Calculated properties

[r²SCAN] Cu2Pd (0 0 1) surface [I4/mmm], 13.4 Å film: density of states N(E) averaged over approximately EF ± 0.2 eV = 0.295 states/eV per atom
[r²SCAN+SOC] D019 Ir3Mo (0001) surface, 6.6 Å film: γ_surf = 2.66 J m-2
[rVV10] InAt3 [C2/m], sheet, 1 layer: E_vac − E_VBM = 5.80 eV
[rev-vdW-DF2] SnNi2Te2 [P6_3/mmc], nanosheet, 1 layer: work function = 5.13 eV
[LDA] InTi4 [Immm] (remark: doubtful: it includes the strain energy of another functional's geometry): ΔEf = -0.08 eV atom⁻¹
[r²SCAN] ordered Hf0.75Ti0.25C [Pmmm]: density of states N(E) averaged over approximately EF ± 0.4 eV = 0.128 states/eV per atom
[r²SCAN+D4] CdCaCs2I6 (10-10) surface [P-3m1], 7.1 Å film: calculated minimum direct energy gap = 3.110 eV
[HSE06] AlCu3 (10-10) surface [P6_3/mmc], 8.9 Å film: calculated energy gap = 0.00 eV
[r²SCAN] GaZnZr4C2 [P-6m2]: density of states N(E) averaged over approximately EF ± 0.4 eV = 0.525 states/eV per atom
[HISS] 211 MAX phase vanadium aluminum carbide: density of states N(E) averaged over approximately EF ± 0.4 eV = 0.422 states/eV per atom
[r²SCAN] TiK2Br4I2 (0 0 1) surface [C2/m], 18.7 Å film: electron affinity χ = 4.75 eV
[SevenNet-l3i5 (machine-learned potential)] Pb2Sn2MgSe5 [Cm]: volume per atom = 27.5 A^3/atom
[r²SCAN+rVV10] K5PtAuO2 [P4/mmm], S substituting for O, 25% S: calculated largest energy gap near the Fermi level = 1.214 eV, calculated energy gap between occupied and unoccupied states = 0.275 eV
[HSE06] Mn5Ga6 [Immm], (001) surface, 17.7 Å film (remark: doubtful: it includes the strain energy of another functional's geometry): γ_surf = 0.65 J m-2
[r²SCAN] paramelaconite (Cu4O3), S atom occupying a Cu lattice site (2-fold site), 1 in 16: length of lattice vector a = 5.804 angstrom, c = 9.892 angstrom, average nearest-neighbor distance at the 2-coordinate dopant site = 1.970 angstrom, volume change per atom = 0.477 %
[BEEF-vdW] SnTa2O6 [C2/m] (remark: doubtful: it includes the strain energy of another functional's geometry): ΔEf = -2.51 eV atom⁻¹
[r²SCAN] ordered Cd0.8Zn0.2Se0.6S0.2Te0.2 [C2] (remark: doubtful): hole effective mass mh* harmonically averaged over directions = 0.278 m0
[DD-RSH-CAM] In6P5As [Pmm2], neutral P-site vacancy (site 1 of 3), 24-atom cell: calculated largest energy gap near the Fermi level = 0.400 eV, calculated energy gap between occupied and unoccupied states = 0.000 eV
[PBEsol] Ba2GeO2Te2 (1 1 0) surface [P2_1/m], 9.3 Å film: electron affinity χ = 2.27 eV
[r²SCAN] PdNi6 [R-3m], (11-20) surface, 5.0 Å film: calculated energy gap = 0.00 eV
[SevenNet-l3i5+D3(BJ) (machine-learned potential)] MoMg3N4 (1 1 0) surface [C2/m], 11.2 Å film: γ_surf = 1.82 J m-2
[HSE06] BiAlSe, Pb atom occupying a Bi lattice site in a sheet, 1 in 12 (remark: doubtful): work function = 4.05 eV
[PBEsol] Co4WNb [P-3m1], neutral interstitial O atom, 36-atom cell, from the pure elements: ΔEf = -1.13 eV
[PBEsol] Ag3HfF7 [Cm], Cl substituting for F (site 2 of 5), 3.57% Cl: length of lattice vector a = 7.518 angstrom, b-axis lattice constant = 7.948 angstrom, c = 6.310 angstrom, mean nearest-neighbor distance dNN of the dopant site = 2.424 angstrom, volume change per atom = 2.541 %
[PBEsol] YbIn3, (111) film, about 8 Å thick, with Pb for the outermost In (remark: doubtful): density of states N(E) averaged over approximately EF ± 0.2 eV = 0.178 states/eV per atom
[PBEsol] Ga3In3STe5, neutral antisite Te on the S sublattice in a sheet, 60-atom cell (remark: doubtful): E_vac − E_VBM = 5.10 eV
[HSEsol] MoCa2O5 (1 0 0) surface [C2], 4.3 Å film: electron affinity χ = 1.79 eV
[r²SCAN] Y3ScO6 [Cmc21], Hf substituting for Sc, 1 in 4: net spin magnetization integrated over the cell = 1 μ_B, largest single-site spin moment (m_max) = 0.118 μ_B
[r²SCAN] ordered BaNiSi0.25Ge1.75 [Cm]: volume per atom = 21.6 A^3/atom
[LDA+U] orthorhombic vanadium pentoxide [Pmmn], Mn atom occupying a vanadium lattice site, 25% Mn (remark: doubtful: it relaxed to a cell whose proportions differ from the given one's by over 8%): net spin magnetization integrated over the cell = 2 μ_B, largest single-site spin moment (m_max) = 1.688 μ_B
[vdW-DF-C09] breyite (CaSiO3) [P-1], Ag substituting for Ca (site 1 of 3), 1 in 6: net spin magnetization integrated over the cell = 1 μ_B, largest single-site spin moment (m_max) = 0.464 μ_B
[HSE06] TaCs2F2Br4 (1 1 0) surface [C2/m], 18.3 Å film: density of states N(E) averaged over approximately EF ± 0.2 eV = 0.514 states/eV per atom